Within ωB97M-V//ωB97X-D3(BJ), the reaction SnH2I2⁺(g) → SnH2I⁺(g) + I(g) (remark: not checked against measurements) is found to have a dissociation energy at 0 K of 1.01 eV.
electron-attachment-induced NH2 loss from gas-phase SnH2(NH2)2 giving SnH2(NH2)⁻ was studied in ωB97M-V//ωB97X-D3(BJ) (remark: not checked against measurements), where its thermochemical threshold energy at 0 K equals 1.36 eV.
Within r²SCAN-D4//ωB97X-D3(BJ), the dissociation of CH2FCl into CH2F and Cl in the gas phase (remark: not checked against measurements) is found to have a bond dissociation energy at 0 K of 3.47 eV.
Within RPBE + Boltzmann transport with electron-phonon scattering, MoSi2-type PdZr2 (I4/mmm, tetragonal) (remark: the same calculation in r2SCAN missed its lab check) is found to have a phonon-limited resistivity at 295 K (along a) of 20.9 μΩ cm, a phonon-limited resistivity at 295 K (along c) of 24.3 μΩ cm, a phonon-limited resistivity at 295 K (from the conductivity's mean over directions) of 21.9 μΩ cm and an electron mean free path at 295 K, as ρλ over the phonon-limited resistivity of 5.93 nm.
silicon-terminated (010) surface of C49 HfSi2, flat and clean (as-cut spacing of 2.10 Å from the top layer to the (Hf) layer below, primitive surface cell) was studied in PBEsol+SOC + Boltzmann transport (remark: the same calculation in r2SCAN missed its lab check on pure metals), where its diffuseness 1 - p of electron scattering (share of drift momentum lost, 0 if specular) equals 0.049, its added resistivity times thickness per surface of a thick film (averaged over current directions) equals 1.11 μΩ cm nm, its added resistivity times thickness per surface of a thick film (current along [001]) equals 0.13 μΩ cm nm, its added resistivity times thickness per surface of a thick film (current along [100]) equals 2.10 μΩ cm nm, its diffuseness 1 - p of electron scattering (share of drift momentum lost, 0 if specular) (before relaxation) equals 0.038 and its added resistivity times thickness per surface of a thick film (if it were fully diffuse) equals 22.69 μΩ cm nm.
the gas-phase dissociative electron attachment e⁻ + 1-C6H12 → CH3CH2CHCH2CHCH2⁻ + H (parent molecule: 1-hexene) was studied in CCSD(T)//ωB97X-D3(BJ) (remark: not checked against measurements), where its thermochemical threshold energy at 0 K equals 4.03 eV.
Within scalar-relativistic ωB97M-V, a single gas-phase pair of neutral He and Ga atoms (lowest-energy state found, with respect to the isolated atoms) (remark: not checked against measurements) is found to have an interaction energy (0.3 Å apart) of 523.8 eV, an interaction energy (0.35 Å apart) of 357.3 eV, an interaction energy (0.4 Å apart) of 254.7 eV, an interaction energy (0.45 Å apart) of 188.3 eV, an interaction energy (0.5 Å apart) of 142.9 eV and an interaction energy (0.6 Å apart) of 85.86 eV.
The etch step (*Si)Ge(OH)3 + H2O(g) → *SiH + Ge(OH)4(g) (H2O breaking the last Ge-Si back bond; once the site has reacted with 2 H2O) on H-covered Si0.5Ge0.5(100) surface (2×1, 1 H on each dimer atom) (at the germanium atom originally bound to oxygen at 1.78, 1.79 and 1.80 Å and to silicon at 2.39 Å, with the 2.39 Å bond being cleaved, 1.22 nm² slab model) was studied in HSE06-D3(BJ)//r²SCAN+rVV10 with a CCSD(T) cluster correction (remark: not checked against measurements; may include the relief of strain in an etched pit; one random arrangement of the alloy), where its reaction energy (from the separated reactants to the separated products) equals 0.09 eV, its reaction energy (from the separated reactants to the adsorbed products, before desorption) equals -0.39 eV and its desorption energy of the gaseous product equals 0.48 eV.
Within PBEsol ΔSCF on r²SCAN+rVV10 geometries, a C atom (bonded to 2 O, and to Si of the surface) of intact adsorbed CO2 on bare Si(100) in the p(2×2) buckled-dimer reconstruction (0.85 nm⁻² coverage) (remark: less sure, as electrons probably drifted into a level that the hole pulls down) is found to have a core-level C 1s binding energy (from the vacuum level of the adsorbate-free surface, calibrated to one measured line) of 292.08 eV.
Within r²SCAN, Si migration by the vacancy mechanism in Ti2CN (I41/amd) (an ordered alloy, on Ti's site, paired with a vacancy of Ti) is found to have a Bader charge of Si (in the lowest state) of 2.94 e, a magnetic moment of Si (in the lowest state) of 0.0 μB, a relaxation volume (in the lowest state) of -4.7 Å³, a shortest Si-N distance (in the lowest state) of 1.85 Å and a shortest Si-C distance (in the lowest state) of 2.03 Å.
the reaction Ir(MeCp)* + H* → Ir* + MeCpH* on Ir(111) (MeCpH: 1-methylcyclopentadiene) was studied in rev-vdW-DF2 (remark: this method puts whole depositions too far uphill), where its reaction energy (each species adsorbed separately) equals 1.05 eV.
Within rev-vdW-DF2//r²SCAN+rVV10, thiophene adsorbed on amorphous SiO2 with 2.1 OSiMe3 and 2.1 OH per nm² (0.69 intact molecules per nm²) (remark: not checked against measurements; one small patch, and a learned potential made the glass; the surface is metastable, as it has a lower form) is found to have an adsorption energy (negative if bound) of -0.44 eV.